According to PBEsol, BaSr3ZnAu (space group Pmm2) has a volume of 37.7 Å³ per atom.